RPBE run on F at the Ir(111)‖3C-SiC(111) coincidence interface, SiC being Si-terminated, A = 0.77 nm² per solute, coincidence lattice of 4:3 surface meshes, azimuthal rotation 30°, SiC strained by 1.9% and 1.9% (remark: the same calculation in r2SCAN missed its lab check; an idealized interface, with no sites tried inside the SiC; the conductor would break within itself first; includes a transfer of charge that parted faces wouldn't have) finished: Rice-Wang embrittlement energy per solute atom, signed negative for embrittlers and positive for cohesion enhancers, solute ending up on the SiC fracture surface = -4.85 eV
ωB97M-V//ωB97X-D3(BJ) run on gas-phase dissociative ionization e⁻ + ZrCpCl2 → ZrCpCl + Cl⁺ + 2 e⁻ (remark: not checked against measurements) finished: 0 K thermochemical threshold energy = 18.16 eV
LAK on r2SCAN geometries run on amorphous indium gallium zinc oxide with an atomic ratio of In:Ga:Zn = 5:1:3, O atom (bonded to 2 In and 2 Zn; 3.13 Å from the defect) at interstitial H (charge -1; as H on metal; nearest metals Zn at 1.7 Å, Zn at 1.8 Å, Zn at 1.9 Å, In at 3.3 Å and In at 3.3 Å) (remark: such values missed their lab check; a learned potential made the glass; usually not the lowest form at this charge) finished: ¹⁷O quadrupole coupling C_Q (eQV_zz/h) = -1.99 MHz
r2SCAN+rVV10 run on otherwise Cl-covered Si(001)-2×1, reaction GeH4(g) → GeH3* + H* (dissociative adsorption) at the two atoms of one dimer (bare Si and bare Si), 2.36 nm² cell (remark: this method missed its lab check on barriers) finished: forward reaction barrier from the adsorbed state = 0.28 eV, ΔE‡ measured from the infinitely separated reactants = -0.32 eV, reverse barrier height Eb,rev = 2.23 eV
r2SCAN+rVV10//rev-vdW-DF2 run on H adatom on the Ir(111) surface with an initial I areal density of 3.9 nm⁻², A = 1.03 nm² (remark: the same calculation in rev-vdW-DF2 missed its lab check on clean surfaces) finished: ΔEf (vs. H2(g)) = -0.56 eV, weakening of adsorption relative to the clean surface (positive if weaker) = 0.06 eV
RPBE//rev-vdW-DF2 run on Rh(111) surface reaction Cp → cyclo[CCHCHCHCH] + H (all species adsorbed) (remark: not checked against measurements) finished: reaction energy relative to isolated adsorbed species, without coadsorbate interactions = 0.74 eV
PBE0-D3(BJ) run on gas-phase reaction SnH3(NHtBu) → SnH2 + tBuNH2 (remark: not checked against measurements) finished: reaction enthalpy at 298 K = 69.3 kJ/mol, reaction entropy at a temperature of 298 K and a pressure of 1 bar = 152 J/(mol K)
transition-state theory on rev-vdW-DF2//r2SCAN+rVV10 run on bare Ru(0001), reaction Hf(MeCp)2Me(OMe) → C14H19HfO* + H* (by C-H scission; Hf(MeCp)2Me(OMe) = methoxo(methyl)bis(methylcyclopentadienyl)hafnium) at a full inhibitor layer of bis(dimethylamino)dimethylsilane (bound by SiMe2(NMe2)2 → SiC6H17N2* + ½ H2; 1.9 per nm²), less one molecule per cell,, 1.57 nm² cell, gas at 10 Pa (remark: not checked against measurements; with estimated vibrations) finished: Arrhenius activation energy of the surface reaction starting from the adsorbed state at 250 °C = 0.54 eV, log10 of the forward rate constant from the adsorbed state (s⁻¹) at 250 °C = 7.9, log10 of the reverse rate constant in s⁻¹ at 250 °C = 6.0, log10 of the reactive sticking probability at 250 °C = -1.1
optB88-vdW//rev-vdW-DF2 run on dissociation of adsorbed Ti(CH3)(NH2)Cl3 into adsorbed Ti(CH3)(NH)Cl3 and H on the N/Ti-terminated TiN(100) surface (remark: this method puts whole depositions too far uphill) finished: reaction energy relative to isolated adsorbed species, without coadsorbate interactions = 0.82 eV
HSE06 run on interstitial O in amorphous In-Ga oxide (In:Ga = 1:5), at a site where it rests at charge 0 as a peroxide ion, with O bonded to Ga at 1.88 Å, In at 2.13 Å, and O bonded to Ga at 1.86 Å (remark: a learned potential made the glass; not checked against measurements, and a related check on crystals missed; a single hole may be bound too weakly; one site in one model; includes a lasting rearrangement of the glass) finished: charge-state transition level (-2/-1) under the CBM = 1.71 eV, charge-state transition level (-2/-1) referenced to the VBM = 1.42 eV
ωB97X-D3(BJ) run on gaseous ZrCl(OH)2, name: chlorodihydroxozirconium finished: zero-point vibrational energy (ZPVE) = 0.709 eV, harmonic frequency of the softest vibrational mode = 69 cm^-1, highest ν_harm = 4006 cm^-1
r2SCAN+rVV10 run on one Na atom on free-standing monolayer 1H-MoS2 with a 21.8° tilt boundary of pentagons and heptagons, with S-S bonds, at the transition state for passing through (remark: the spin state depends on the k-mesh) finished: Hirshfeld spin moment of Na = 0.01 μB, net spin moment = 3 μB
rev-vdW-DF2//r2SCAN+rVV10 run on Pt(111) + 5.0 Br/nm² (adsorbed on the bare surface), reaction HBr(g) → Br(surface) + 1/2 H2(g), cell area 0.80 nm² (remark: r2SCAN+rVV10 missed its lab check; r2SCAN+rVV10's magnetism here may be an artefact) finished: avg. reaction energy, zero to current coverage = -0.96 eV
r2SCAN+rVV10 run on ferroelectric o-phase (Pca21) ZrO2 (111) layer between two grounded Ru (0001) contacts, 6-cation-plane film, Ru (hcp) strained to match, abrupt contacts, single-domain state, P vs. cubic fluorite (remark: the same calculation in HSE06 missed its lab check) finished: electron Schottky barrier height with polarization pointing away from the interface = 1.63 eV, electron barrier Φe at the interface with positive bound polarization charge = 1.86 eV, hole Schottky barrier height with polarization pointing away from the interface = 2.75 eV, hole injection barrier at the electrode to which the polarization points = 2.52 eV
transition-state theory on r2SCAN+rVV10 (no better than guessing on published processes) run on W(110) (bare) against a-Si3N4 terminated by NH2 at 4.3 per nm² and NH at 4.3 per nm², initial uptake of MoCl5 after the inhibitor HCOOH (100 Pa; a layer with a one-molecule gap in each cell wherever it stays), precursor pressure of 10 Pa (remark: this method missed its lab check on sticking probabilities; first steps on ideal surfaces, not a film's selectivity; one patch of a glass that a learned potential made; the slab has a lower form; this approach missed its lab check on selectivity; uptake on Si3N4 may be too low) finished: log10 of the ratio of the uptake rate on W(110) to that on Si3N4 at 250 °C = 5.0
HSE06 + Boltzmann transport with a constant mean free path run on tetragonal lanthanum dicarbide, r2SCAN-optimized geometry (remark: not checked against measurements) finished: transverse orbital magnetoresistance ratio averaged over three axes for field times mean free path of 100 T nm = 0.90 %, transverse orbital magnetoresistance ratio averaged over three axes for field times mean free path of 1000 T nm = 15 %, three-axis-averaged longitudinal orbital magnetoresistance at Bλ = 100 T·nm = 0.16 %, three-axis-averaged longitudinal orbital magnetoresistance at Bλ = 1000 T·nm = 3.4 %
RPBE//rev-vdW-DF2 run on SiClF adsorbed at the Ru/Si-terminated (110) face of CsCl-type RuSi (remark: the same calculation in rev-vdW-DF2 missed its lab check) finished: formation energy ΔEf with respect to gaseous HF, SiH4, HCl and H2 = -2.31 eV
r²SCAN run on bcc Mo(110) / D022 Al3Ti(112) junction, stacking listed from the bottom, 12:3 coincidence supercell, up to 0.8% strain, close-packed rows aligned (remark: this method missed its lab check; an idealized interface; it has moments that may be an artifact) finished: work of adhesion between the lower Mo and the upper Al3Ti = 4.19 J/m2
HSE06 on r2SCAN geometries run on amorphous indium gallium zinc oxide with an atomic ratio of In:Ga:Zn = 1:3:2, Ga atom (bonded to 4 O; 1.90 Å from the defect) at an O vacancy (charge +2; the missing O was bonded to 3 Ga; nearest metals Ga at 1.7 Å, Ga at 1.9 Å, Zn at 3.1 Å, Zn at 3.3 Å and Ga at 3.4 Å) (remark: such values missed their lab check; a learned potential made the glass; includes a lasting rearrangement of the glass) finished: ⁷¹Ga quadrupole coupling C_Q (eQV_zz/h) = 16.6 MHz
r²SCAN run on indium phosphide (#216), ordered alloy with Sc substituting for 1 of 8 In atoms, charge-neutral In7ScP8 cell with F-43m symmetry, under [111] uniaxial tensile stress, remaining stresses zero finished: lateral strain normal to both the tensile axis and [1-10] at 1% elongation = -0.3 %, lateral strain normal to both the tensile axis and [1-10] at 2.5% elongation = -0.6 %, lateral strain normal to both the tensile axis and [1-10] at 5% elongation = -1.2 %, lateral strain normal to both the tensile axis and [1-10] at 7.5% elongation = -1.7 %, lateral strain normal to both the tensile axis and [1-10] at 10% elongation = -2.1 %, lateral strain normal to both the tensile axis and [1-10] at 12.5% elongation = -2.4 %
PBE0-D3(BJ)//ωB97X-D3(BJ) run on gas-phase ion-pair formation e⁻ + CrO2Me2 → CrO2Me⁻ + CH3⁺ + e⁻ (remark: not checked against measurements) finished: 0 K thermochemical threshold energy = 9.38 eV
rev-vdW-DF2//r2SCAN+rVV10 run on amorphous SiO2 surface with 4.1 OH groups per nm² after tetrakis(dimethylamido)molybdenum reacts with O-H* to form O-Mo(NMe2)3* and release dimethylamine, reaction Mo(NMe2)3* + H2 → MoH(NMe2)2* + HNMe2, supercell area of 1.45 nm² (remark: not checked against measurements; a structure isn't fully relaxed; one patch of a glass that a learned potential made; the slab has a lower form) finished: transition-state level, with the zero of energy at the separated reactants = 0.93 eV, ΔE, separated reactants → separated products = 0.89 eV, byproduct desorption energy, E_des = 0.66 eV
r2SCAN + T-matrix and Boltzmann transport run on 3C-silicon carbide (#216), Bi_Si, q = +1, defect density 1×10²⁰ cm⁻³, without phonon-carrier scattering (remark: this method missed its lab check on dopants that give free carriers; the defect's scattering is probably a little low) finished: κL (300 K, defect IFC perturbation only) = 362 W/m-K
rev-vdW-DF2 run on Al9 Ir2 (#14) finished: shortest Al-Al interatomic distance = 2.741 Å, shortest Al-Ir interatomic distance = 2.467 Å